formula  space group  case  theory  remark  result
α-MoSi<sub>2</sub>  #139  Ta<sub>Mo</sub> defect  GGA-PBEsol  not checked against measurements  change in defect formation energy at -1.5% volumetric strain under hydrostatic deformation 62 meV; change in defect formation energy at +1.5% volumetric strain under hydrostatic deformation -60 meV; change in defect formation energy at -2% biaxial strain in the (001) plane 74 meV; change in defect formation energy at +2% biaxial strain in the (001) plane -59 meV; ΔE<sub>f</sub> at -1% strain under uniaxial stress along [100] 9 meV; ΔE<sub>f</sub> at +1% strain under uniaxial stress along [100] -15 meV
monoclinic HfO<sub>2</sub>  #14  Na<sub>Hf</sub> defect, charge -2, spin 1/2, about C1 symmetry, nucleus: Hf with 7 O at 2.05 to 2.23 Å, 3.16 Å from the atom with the most spin  HSE  this charge is never the stable one; the isotropic part lacks core polarization  isotropic hyperfine coupling constant of ¹⁷⁷Hf -4.59 MHz; axial part (A∥ − A<sub>iso</sub>)/2 of the ¹⁷⁷Hf hyperfine tensor -0.18 MHz
non-crystalline Si<sub>3</sub>N<sub>4</sub> functionalized with NH<sub>2</sub> at 4.3 groups/nm² and NH at 4.3 groups/nm²  -  F atom (bonded to Si of the surface; the higher in binding energy of 2 such) of reacted F2 (split into 2 × F (on Si)), areal coverage of 0.86 per square nanometer  r²SCAN on r²SCAN+rVV10 geometries  one small patch, and a learned potential made the glass; the surface is metastable, as it has a lower form; other products may be lower  atoms-in-molecules (AIM) charge on F in the ground state -0.86 e; QTAIM charge of F in the presence of the core hole, including the hole's charge -0.04 e; Bader electrons gained by the adsorbate upon core-hole creation (overestimates the charge transfer) 0.17
adsorbed WF<sub>6</sub> on clean InP(110)  -  undissociated, 0.68 molecules/nm²  r²SCAN+rVV10  this method missed its lab check  electronic adsorption energy ΔE<sub>ads</sub>, exothermic negative -0.86 eV
an extra O atom in amorphous Al60Ti40  -  mean over cells, no tunneling  r²SCAN + harmonic transition-state theory  not checked against measurements; for H in metallic glasses such barriers are mostly above the measured ones; a learned potential made the glass; may be off by several orders of magnitude  log₁₀ D (D in m²/s) at 25 °C -37.2; log₁₀ D (D in m²/s) at 100 °C -31.1; log₁₀ D (D in m²/s) at 400 °C -20.2
NiSi  Pnma  Li on Ni's site  PBEsol on r²SCAN geometries  not checked against measurements  solution energy of Li relative to bulk Li and bulk Ni 1.76 eV
α-quartz SiO2(0001) with 9.7 geminal silanols per nm²  -  etch step (*O)2SiF2 + FNO(g) → (*O)SiF3 + *ONO (FNO breaking the Si-O back bond), 1.44 nm² cell  r²SCAN+rVV10  not checked against measurements  adsorption energy ΔE<sub>ads</sub> of the unreacted species (more negative = more strongly bound) -0.47 eV; energy of the product state with respect to the non-interacting reactants 0.33 eV; energy of reaction from isolated reactants to product at the most favorable site sampled 0.26 eV
amorphous gallium zinc oxide with an atomic Ga:Zn ratio of 1:1  -  O atom (bonded to 3 Ga; 2.93 Å from the defect) at an O vacancy (charge +2; the missing O was bonded to 1 Ga and 3 Zn; nearest metals Ga at 2.1 Å, Zn at 2.2 Å, Zn at 2.2 Å, Zn at 2.2 Å and Ga at 3.0 Å)  r²SCAN  such values missed their lab check; a learned potential made the glass; includes a lasting rearrangement of the glass  ¹⁷O quadrupolar coupling constant C_Q 5.07 MHz; η<sub>Q</sub> 0.50
polar Pca2₁ HfO<sub>2</sub> containing Ca on 3.12% of cation sites together with compensating O-site vacancies on 1.56% of O sites  -  zero stress, one Hf<sub>31</sub>CaO<sub>63</sub> SQS supercell, coherent switching, oxygen moving across the cation planes, Pbcm pathway  HSE06 on r²SCAN+rVV10 geometries  not checked against measurements  transition-state energy for polarization switching, relative to the initial polar state 195.1 meV per formula unit
neutral Na atom interacting with a neutral Mo atom in vacuum  -  lowest state found, E(AB) − E(A) − E(B)  scalar-relativistic CCSD(T)  not checked against measurements  two-body interaction energy at 0.25 Å separation 5390.2 eV; two-body interaction energy at 0.3 Å separation 3509.3 eV; two-body interaction energy at 0.35 Å separation 2401.6 eV; two-body interaction energy at 0.4 Å separation 1716.8 eV; two-body interaction energy at 0.45 Å separation 1263.7 eV; two-body interaction energy at 0.5 Å separation 935.7 eV
amorphous In-Ga-Zn oxide (In:Ga:Zn = 1:2:1)  -  O atom (neighbours Ga at 1.81 Å (which has 3 O), In at 2.09 Å (6 O), In at 2.09 Å (5 O); 2.91 Å from the defect) at an O vacancy (charge +1; the missing O was bonded to 1 In, 1 Ga and 1 Zn; nearest metals Ga at 1.9 Å, In at 2.1 Å, Zn at 2.1 Å, Zn at 3.4 Å and Ga at 3.5 Å)  LAK on r²SCAN geometries  a learned potential made the glass; this form is never the stable one in HSE06  s-orbital spin population in the atom's PAW sphere 0.003 electrons; p-electron spin moment of the atom within its PAW sphere 0.041 electrons
reaction Ru(CF3C(O)CC(CF3)O)(hfac)(CO)2* → Ru(hfac)(CO)2* + CF3C(O)CC(CF3)O* on Ru(0001)  -  hfac: hexafluoroacetylacetonate  optB88-vdW//rev-vdW-DF2  the same calculation in rev-vdW-DF2 missed its lab check; close to its periodic image, so may depend on the cell's size  E<sub>TS</sub> − E<sub>IS</sub>, with the adsorbed reactant as initial state 0.86 eV
sinoite (Si<sub>2</sub>N<sub>2</sub>O)  -  Cr<sub>Si</sub> defect, lowest-energy configuration for each charge state  DD-r²SCAN  not checked against measurements  trace of the relaxation volume tensor for q = -1, E<sub>F</sub> at the VBM 10.9 Å3; defect relaxation volume in charge state -1 at E<sub>F</sub> = E<sub>CBM</sub> 0.8 Å3
reaction CH<sub>3</sub>NCCH<sub>2</sub>* + O* → CH<sub>2</sub>CNCH<sub>2</sub>* + OH* on the Cu(111) surface  -  -  harmonic transition-state theory on r²SCAN+rVV10//rev-vdW-DF2  the same calculation in rev-vdW-DF2 missed its lab check on barriers  common logarithm of the rate constant of the forward reaction in s⁻¹ per site, at 200 °C and unit coverages 5.4; common logarithm of the rate constant of the forward reaction in s⁻¹ per site, at 300 °C and unit coverages 6.6; common logarithm of the rate constant of the forward reaction in s⁻¹ per site, at 400 °C and unit coverages 7.5; log₁₀(k_−1/s⁻¹), reverse step, per site with θ = 1 for each reacting adsorbate, T = 300 °C 4.3
neutral O atom interacting with a neutral W atom in vacuum  -  lowest state identified, atoms colliding head-on, vs. initial relative kinetic energy  scalar-relativistic Hartree-Fock  not checked against measurements  internuclear separation at closest approach for E = 300 eV 0.679 Å; internuclear separation at closest approach for E = 1000 eV 0.4779 Å; internuclear separation at closest approach for E = 3000 eV 0.3249 Å
monoclinic ZrO<sub>2</sub>  #14  Cl<sub>O</sub>–N<sub>O</sub> center, O site (3 × Zr, 2.05–2.16 Å) + O site (4 × Zr, 2.15–2.27 Å), q = 0  r²SCAN  such values missed their lab check  O 1s initial-state CLS (binding-energy scale, perfect-crystal reference) of one atom at a distance of 2.2 Å from the defect centre 0.00 eV; O 1s initial-state CLS (binding-energy scale, perfect-crystal reference) of one atom at a distance of 3.1 Å from the defect centre -0.20 eV; O 1s initial-state CLS (binding-energy scale, perfect-crystal reference) of one atom at a distance of 3.6 Å from the defect centre -0.05 eV; O 1s binding energy shift from the defect-free crystal in the initial-state approximation, for one atom 3.7 Å from the defect centre (lower value of 2 site types at this distance) -0.11 eV; initial-state ΔE<sub>B</sub>(O 1s) w.r.t. perfect crystal (one atom at r = 3.7 Å from defect center, higher-valued of 2 site types at this r) 0.10 eV; initial-state O 1s core-level binding energy shift relative to pristine bulk for an atom 3.9 Å from the defect center (3rd highest value among 3 inequivalent site types at that distance) -0.13 eV
zircon-type ZrSiO<sub>4</sub>  -  Y<sub>Zr</sub> defect  r²SCAN  -  nearest-neighbour Y–O distance, charge state 0 2.16 Å; off-centre displacement of the Y atom at charge 0 0.09 Å
single Ni atom on S-deficient freestanding monolayer 1T-SnS<sub>2</sub>, with a closest pair of S atoms removed from the top and bottom surfaces  -  where the adatom comes to rest  r²SCAN+rVV10  -  electrons lost by Ni according to Bader charge analysis 0.08 e; μ_Ni (Hirshfeld) 0.00 Bohr magnetons; M<sub>tot</sub> 0 Bohr magnetons; shortest Ni-S distance 2.25 Å; shortest Ni-Sn distance 2.44 Å
Bi adatom on freestanding monolayer 1T-PtS<sub>2</sub>  -  -  HSE  -  favored charge state with the Fermi energy at the gap centre 0.00 e; upper limit of the stable charge-state range 1 e; lower end of the range of stable charges -1 e
pristine Ir(111)  -  surface Ir atom (bonded to 9 Ir, and to O and Ru of the adsorbate; 0.1 Å above the adsorbate-free surface's top heavy atom) beside reacted RuO4 (split into O3Ru (on Ir) and O (on Ir)), areal coverage of 0.98 per square nanometer  RPBE ΔSCF on r²SCAN+rVV10 geometries  its lab check passed, but had no case like this; other products may be lower  Ir 4f7/2 core-level binding energy relative to E<sub>F</sub> (calibrated against one experimental peak) 60.70 eV; Ir 4f7/2 BE shift from the substrate signal -0.11 eV
amorphous Al<sub>2</sub>O<sub>3</sub> surface with an OH density of 7.2 nm⁻²  -  Mo(CO)6 adsorbed on a full inhibitor layer of iodoethane (bound by EtI + H* → C2H5* + HI; 4.5 per nm²), 1.11 nm² supercell  r²SCAN+rVV10  not checked against measurements; one patch of a glass that a learned potential made; the slab has a lower form  molecular adsorption energy (negative if bound) -0.63 eV
gas-phase dissociative electron attachment e⁻ + BH(NMe2) → B(NMe2) + H⁻  -  -  PBE0-D3(BJ)//ωB97X-D3(BJ)  not checked against measurements  0 K thermochemical threshold energy 2.55 eV
(110)-oriented all-bcc W/Ta/W sandwich with a spacer of 4 Ta monolayers  -  stacking listed from the bottom, up to 2.7% strain, close-packed rows aligned  r²SCAN  this method missed its lab check; an idealized interface  W<sub>ad</sub> (Ta/upper W) 6.47 J/m2
bare (110) face of RuAl  -  C atom (bonded to H, O and 2 C) of intact adsorbed AlMe2(OiPr), areal coverage of 1.00 per square nanometer  r²SCAN+rVV10  at best metastable, as a reacted form is lower  interatomic distance between bonded C and H atoms 1.10 Å; interatomic distance between bonded C and O atoms 1.43 Å; C-C bond length (min) 1.51 Å; upper end of the C–C bond-length range 1.52 Å; vertical position with respect to the top non-H surface atom prior to adsorption 3.1 Å